Computed values

- aminated monoclinic HfO2(001), with 3.8 bridging NH2 and 3.8 bridging OH per nm², etch step *Hf + *OH + HCl(g) + H2O(g) → *Hf-Cl + H2O(g) + H2O(g) (HCl turning OH into H2O, with H2O as the proton's relay), 1.06 nm² cell: transition-state theory on ωB97M-V//r2SCAN+rVV10 (remark: not checked against measurements; a barrierless path may exist; the products lie above the transition state; the surface is metastable, as it has a lower form) log10 of the rate constant (s⁻¹) from the adsorbed state at 25 °C 11.0, log10 of the rate constant (s⁻¹) from the adsorbed state at 250 °C 11.3, log10 of the rate constant (s⁻¹) from the adsorbed state at 600 °C 11.5
- 2×1-reconstructed Si(001) with rebonded SB steps, otherwise H-terminated, reaction GeH4(g) → GeH3* + H* (dissociative adsorption) at two neighbouring rebonded atoms at a step's foot (bare Si and bare Si), lateral cell area of 4.73 nm²: transition-state theory on rev-vdW-DF2//r2SCAN+rVV10 (remark: r2SCAN+rVV10 missed its lab check on barriers) log10 of the rate constant in s⁻¹ from the adsorbed state at 800 °C 11.7, log10 of the rate constant in s⁻¹ from the adsorbed state at 1000 °C 11.7
- HfF4(100), ligand transfer F* + SiCl(CH3)3 → Cl* + SiF(CH3)3, which hands Cl to a top Hf atom (originally bonded to 6 F), 1.52 nm² cell: transition-state theory on rev-vdW-DF2//r2SCAN+rVV10 (remark: r2SCAN+rVV10 missed its lab check on barriers) log10 of the rate constant (s⁻¹) from the adsorbed state at 150 °C 1.4, log10 of the rate constant (s⁻¹) from the adsorbed state at 250 °C 3.5, log10 of the rate constant (s⁻¹) from the adsorbed state at 350 °C 5.0
- otherwise clean Si(001)-2×1 in which one Ge atom sits in the nearest like top site that has no bond to the site, reaction SiH2* → SiH* + H* (decomposition of an adsorbed fragment; the group's H moves to a surface Si atom that is two bonds from its site) bridging the two atoms of one dimer (Si and Si), lateral cell area of 2.36 nm²: transition-state theory on rev-vdW-DF2//r2SCAN+rVV10 (remark: r2SCAN+rVV10 missed its lab check on barriers; the path was followed in a higher electronic state) decadic logarithm of the kinetic constant for passing over the barrier, k in s⁻¹, at 400 °C 6.0, decadic logarithm of the kinetic constant for passing over the barrier, k in s⁻¹, at 600 °C 7.6, decadic logarithm of the kinetic constant for passing over the barrier, k in s⁻¹, at 800 °C 8.6, decadic logarithm of the kinetic constant for passing over the barrier, k in s⁻¹, at 1000 °C 9.3
- hydroxylated (101) surface of α-cristobalite SiO$_2$, 4.9 OH nm⁻², all single silanols, reaction O-SiMe3* + MoO2Cl2 → O-MoO2Cl* + SiMe3Cl (inhibitor's displacement; following O-H* + SiMe3(NMe2) → O-SiMe3* + HNMe2; the grafted Si is bonded to one O of the surface), lateral cell area of 1.63 nm²: transition-state theory on rev-vdW-DF2//r2SCAN+rVV10 (remark: not checked against measurements) log10 of the rate constant in s⁻¹ from the adsorbed state at 300 °C -6.2, log10 of the rate constant in s⁻¹ from the adsorbed state at 400 °C -3.7
- β-Si$_3$N$_4$(0001) with 6.0 surface NH$_2$ and 6.0 surface NH species per square nanometre, reaction N-Si(SiCl3)Cl2* + NH3 → N-Si(SiCl3)Cl(NH2)* + HCl (co-reactant's ligand exchange; following N-H* + Si2Cl6 → N-Si(SiCl3)Cl2* + HCl; the grafted Si is bonded to one NH of the surface; SiCl3 = trichlorosilyl), lateral cell area of 1.50 nm²: transition-state theory on ωB97M-V//r2SCAN+rVV10 (remark: r2SCAN+rVV10 missed its lab check on barriers; the products lie above the transition state; the saddle may be that of another motion) log10 of the rate constant in s⁻¹ from the adsorbed state at 300 °C 9.0, log10 of the rate constant in s⁻¹ from the adsorbed state at 400 °C 9.9
- otherwise H-terminated 4H-SiC(000$\bar{1}$), reaction CH3* → CH2* + H* (decomposition of an adsorbed fragment; the group's H moves to a surface C atom that is two bonds from its site) at two neighbouring top atoms (C-CH3 and bare C), lateral cell area of 0.98 nm²: transition-state theory on HSE06-D3(BJ)//r2SCAN+rVV10 (remark: r2SCAN+rVV10 missed its lab check on barriers) decadic logarithm of the kinetic constant for passing over the barrier, k in s⁻¹, at 1100 °C 8.4, decadic logarithm of the kinetic constant for passing over the barrier, k in s⁻¹, at 1350 °C 9.2, decadic logarithm of the kinetic constant for passing over the barrier, k in s⁻¹, at 1600 °C 9.7